{"formula": "ordered Ba0.5Ca0.5HfO3", "sg": "Amm2, No. 38", "xc": "MACE-MPA-0 (machine-learned potential)", "remark": "without LO-TO splitting", "ω_max(Γ) [cm^-1]": 785}
{"formula": "ZrMoN2", "sg": "P-3m1", "xc": "MACE-MPA-0 (machine-learned potential)", "remark": "without LO-TO splitting", "ω_max(Γ) [cm^-1]": 478}
{"formula": "WTeSe", "case": "sheet, on the lattice of WTeS", "xc": "PET-OMAD-S (machine-learned potential)", "remark": "without LO-TO splitting", "ω_max(Γ) [cm^-1]": 288}
{"formula": "Ge2HfO8Si", "sg": "C2/m, No. 12", "xc": "LDA", "remark": "without LO-TO splitting", "ω_max(Γ) [cm^-1]": 844}